Calculated properties

Crystal; Case; Method; Remark; Relaxed depth of the He that stays, relative to the highest host atom, positive downward [Å]; Distance from the He that stays to the nearest F atom (after relaxing) [Å]; Number of bonds of the slab remaining broken among retained atoms, after relaxation; Number of bonds created between the surviving slab atoms after relaxation
fluorinated monoclinic HfO2(-111) at a coverage of 18.3 F nm⁻²; one impact of a neutral 25 eV He atom, normal incidence aimed 1.14 Å from F and 1.30 Å from Hf, these being 1.0 Å above and 0.5 Å below the top respectively, slab at 0 K; r²SCAN molecular dynamics; "not checked against measurements; the slab is thin for this impact; one trajectory, not a mean"; 5.1; 1.86; 1; 0.00